- amorphous Al2O3 with 7.2 F per nm², surface Al atom (bonded to F and 3 O; 1.6 Å below the adsorbate-free surface's top heavy atom) beside intact adsorbed AlMe2(OiPr), coverage 0.90 per nm²: r2SCAN ΔSCF on r2SCAN+rVV10 geometries (remark: its lab check passed, but had no case like this; one small patch, and a learned potential made the glass; the surface is metastable, as it has a lower form; its calibration, in a metal, may not carry over; a bond of the surface opens) Al 2p3/2 BE (vs. E_vac of the adsorbate-free surface, one-point calibration to experiment) 81.07 eV
- pristine aluminum (111) substrate, Mo atom (bonded to 6 F) of intact adsorbed MoF6, coverage 0.91 per nm²: r2SCAN ΔSCF on r2SCAN+rVV10 geometries (remark: its lab check passed, but had no case like this; its calibration, in a metal, may not carry over; at best metastable, as a reacted form is lower; about the mean of a spin-split line; less sure for a transition metal in a compound) Mo 3d5/2 binding energy (referenced to the Fermi level, calibrated to one measured line) 229.25 eV
- AsH₃ on the hydroxylated (0001) surface of hexagonal La₂O₃ carrying 10.0 OH groups per nm², coverage 0.83 per nm², intact: r2SCAN+rVV10 (remark: one of several forms of this termination; the surface is metastable, as it has a lower form; a bond of the surface opens) surface preparation energy (distortion to the adsorption geometry) 0.06 eV, E_def(adsorbate) 0.00 eV, interaction term of the adsorption energy, with adsorbate and surface in their deformed geometries -0.44 eV, nonlocal correlation contribution to the adsorption energy (dispersion) -0.20 eV, ZPE change on adsorption 0.04 eV, highest harmonic ν̃ of the adsorbate 2203 cm⁻¹
- O/ZrN(100) with 28.6 O atoms nm⁻² adsorbed on the originally clean surface, 0.84 nm² cell: r2SCAN+rVV10 (remark: a rebuilt layer, which a real surface needn't reach; its electronic state is in doubt; the slab may be too thin) average Bader atomic charge before the modification, for lifted surface Zr bonded to 5 of the added O 1.99 e, mean q_Bader(Zr) after modification, lifted surface Zr bonded to 5 added O atoms 2.59 e, average length of the intact Zr–N back bonds before surface modification (lifted surface Zr bonded to 5 added O) 2.294 Å, average length of the intact Zr–N back bonds after surface modification (lifted surface Zr bonded to 5 added O) 2.070 Å